{"compound": "Ti2NbIn", "space_group": "P4/mmm, No. 123", "system": "(1 1 0) surface, 4.7 Å film", "method": "r²SCAN", "work function [eV]": 4.47}
{"compound": "fergusonite gadolinium tantalate", "space_group": "C2/c, No. 15", "system": "(0 1 0) surface, 5.5 Å film", "method": "HSE12", "calculated band gap [eV]": 6.14}
{"compound": "In5GaTe4Se2", "space_group": "P3m1, No. 156", "method": "HSE06", "density of states within about 0.4 eV of the Fermi level [states/eV per atom]": 0.358}
{"compound": "Sr2Pd4ZnP3", "space_group": "P-4m2, No. 115", "method": "r²SCAN", "density of states within about 0.4 eV of the Fermi level [states/eV per atom]": 0.444}
{"compound": "BaIrGa2", "space_group": "R-3m, No. 166", "system": "(11-20) surface, 4.3 Å film", "method": "HSE12", "work function [eV]": 2.58}
{"compound": "Y2RhPt5", "space_group": "Pbam, No. 55", "system": "neutral platinum vacancy (site 1 of 3), 32-atom cell, from the pure elements", "method": "r2SCAN+SOC", "remark": "doubtful: it includes the strain energy of another functional's geometry", "defect formation energy [eV]": 1.68}
{"compound": "UNi2In", "space_group": "Fm-3m", "system": "La substituting for U, 1 in 8", "method": "PBEsol", "lattice constant a [Å]": 6.425, "mean distance from the doped site to its 8 nearest neighbours [Å]": 2.962, "change in volume per atom [%]": 2.272}
{"compound": "ScAlGe", "space_group": "Cmcm", "system": "(100) surface, 3.9 Å film", "method": "mBEEF", "work function [eV]": 3.87}
{"compound": "BaYCuTe3", "space_group": "Cmcm, No. 63", "system": "antimony dopant on a tellurium site (6-fold site), 1 in 18", "method": "WC", "remark": "doubtful: it includes the strain energy of another functional's geometry", "substitution energy [eV]": 1.62}
{"compound": "chalcopyrite CdGeP2", "space_group": "I-42d", "system": "Ag substituting for Ge, 1 in 8", "method": "r²SCAN", "lattice constant a [Å]": 5.739, "lattice constant c [Å]": 10.98, "mean distance from the doped site to its 4 nearest neighbours [Å]": 2.433, "change in volume per atom [%]": 0.690}
{"compound": "LaFeF6", "space_group": "Fm-3m, No. 225", "system": "(0 0 1) surface, 4.3 Å film", "method": "HSE12", "calculated band gap [eV]": 5.11}
{"compound": "Mg3Rh3In", "space_group": "R-3m, No. 166", "system": "neutral indium self-interstitial, 28-atom cell", "method": "r²SCAN", "largest shift of a host atom [Å]": 2.651}
{"compound": "chalcopyrite MgSnAs2", "space_group": "I-42d", "method": "HSE06", "density [g/cm³]": 4.410, "mean distance to the nearest neighbour [Å]": 2.614, "lattice constant a [Å]": 6.086, "lattice constant c [Å]": 11.91, "mean distance from Sn to its 4 nearest neighbours [Å]": 2.613}
{"compound": "CaY4Pt5", "system": "(101) film, about 10 Å thick ({510} on the underlying cubic axes), with Pd for the outermost Pt", "method": "HSE06", "work function [eV]": 3.53}
{"compound": "Rb2OsO2F4", "space_group": "C2/m", "system": "N substituting for O, 1 in 8", "method": "HSE06", "calculated widest gap near the Fermi level [eV]": 2.149, "calculated gap between filled and empty levels [eV]": 2.149, "net spin moment of the cell [μB]": 1, "largest spin moment on one atom [μB]": 0.560}
{"compound": "TiNiCo6", "space_group": "Fm-3m, No. 225", "method": "OFR2", "remark": "doubtful", "energy of formation [eV per atom]": -0.07}